Co2 Fe1 Ga1 N1 (P4/mmm, #123); DFT-r2SCAN; Drude plasma frequency: 2.70 eV; root-mean-square Fermi velocity: 2.79 ×10⁵ m/s; resistivity–mean free path product (ρλ): 19.9 ×10⁻¹⁶ Ω m²; ω_p,min: 2.67 eV; maximum plasma frequency: 2.71 eV; ρλ along the most favorable axis: 19.6 ×10⁻¹⁶ Ω m²
Ta1 W4 (I4/m, #87); DFT-r2SCAN; Drude plasma frequency: 6.59 eV; root-mean-square Fermi velocity: 8.71 ×10⁵ m/s; resistivity–mean free path product (ρλ): 10.6 ×10⁻¹⁶ Ω m²; ω_p,min: 6.55 eV; maximum plasma frequency: 6.66 eV; ρλ along the most favorable axis: 10.4 ×10⁻¹⁶ Ω m²
Rh3 Sr3 Zn1 (Cmcm, #63); DFT-r2SCAN; Drude plasma frequency: 2.43 eV; root-mean-square Fermi velocity: 3.58 ×10⁵ m/s; resistivity–mean free path product (ρλ): 33.1 ×10⁻¹⁶ Ω m²; ω_p,min: 1.71 eV; maximum plasma frequency: 2.89 eV; ρλ along the most favorable axis: 22.5 ×10⁻¹⁶ Ω m²
Nb1 Ni10 Y1 (Pmmm, #47); DFT-r2SCAN; Drude plasma frequency: 3.32 eV; root-mean-square Fermi velocity: 2.61 ×10⁵ m/s; resistivity–mean free path product (ρλ): 13.0 ×10⁻¹⁶ Ω m²; ω_p,min: 2.67 eV; maximum plasma frequency: 3.93 eV; ρλ along the most favorable axis: 9.35 ×10⁻¹⁶ Ω m²
Ga1 O1 Y3 (Cmcm, #63); DFT-r2SCAN; Drude plasma frequency: 2.78 eV; root-mean-square Fermi velocity: 3.54 ×10⁵ m/s; resistivity–mean free path product (ρλ): 24.8 ×10⁻¹⁶ Ω m²; ω_p,min: 0.72 eV; maximum plasma frequency: 4.38 eV; ρλ along the most favorable axis: 10.6 ×10⁻¹⁶ Ω m²
Ca1 P2 Sn2 (R-3m, #166); r2SCAN+rVV10; Drude plasma frequency: 1.11 eV; root-mean-square Fermi velocity: 3.67 ×10⁵ m/s; resistivity–mean free path product (ρλ): 153 ×10⁻¹⁶ Ω m²; ω_p,min: 0.89 eV; maximum plasma frequency: 1.21 eV; ρλ along the most favorable axis: 133 ×10⁻¹⁶ Ω m²
In1 Pd2 Si1 Sr1 (P4/nmm, #129); DFT-r2SCAN; Drude plasma frequency: 4.90 eV; root-mean-square Fermi velocity: 5.81 ×10⁵ m/s; resistivity–mean free path product (ρλ): 13.0 ×10⁻¹⁶ Ω m²; ω_p,min: 4.03 eV; maximum plasma frequency: 5.29 eV; ρλ along the most favorable axis: 11.2 ×10⁻¹⁶ Ω m²
LaAuAl4 (Cmcm); DFT-r2SCAN; Drude plasma frequency: 3.99 eV; root-mean-square Fermi velocity: 7.00 ×10⁵ m/s; resistivity–mean free path product (ρλ): 23.6 ×10⁻¹⁶ Ω m²; ω_p,min: 3.68 eV; maximum plasma frequency: 4.19 eV; ρλ along the most favorable axis: 21.9 ×10⁻¹⁶ Ω m²
Ni1 Rh2 Te4 (C2/m, #12); DFT-r2SCAN; Drude plasma frequency: 2.74 eV; root-mean-square Fermi velocity: 4.56 ×10⁵ m/s; resistivity–mean free path product (ρλ): 32.6 ×10⁻¹⁶ Ω m²; ω_p,min: 2.33 eV; maximum plasma frequency: 3.37 eV; ρλ along the most favorable axis: 22.1 ×10⁻¹⁶ Ω m²
Au1 Bi1 Nb1 (I4/mmm, #139); DFT-r2SCAN; Drude plasma frequency: 4.71 eV; root-mean-square Fermi velocity: 6.15 ×10⁵ m/s; resistivity–mean free path product (ρλ): 15.1 ×10⁻¹⁶ Ω m²; ω_p,min: 2.42 eV; maximum plasma frequency: 5.52 eV; ρλ along the most favorable axis: 11.4 ×10⁻¹⁶ Ω m²
Er1 Ge1 Ni1 (Pnma, #62); DFT-r2SCAN; Drude plasma frequency: 3.68 eV; root-mean-square Fermi velocity: 4.17 ×10⁵ m/s; resistivity–mean free path product (ρλ): 16.0 ×10⁻¹⁶ Ω m²; ω_p,min: 3.25 eV; maximum plasma frequency: 4.40 eV; ρλ along the most favorable axis: 10.8 ×10⁻¹⁶ Ω m²
Cu1 Ni1 Pd2 (P4/mmm, #123); DFT-r2SCAN; Drude plasma frequency: 6.01 eV; root-mean-square Fermi velocity: 4.69 ×10⁵ m/s; resistivity–mean free path product (ρλ): 8.90 ×10⁻¹⁶ Ω m²; ω_p,min: 5.89 eV; maximum plasma frequency: 6.06 eV; ρλ along the most favorable axis: 8.26 ×10⁻¹⁶ Ω m²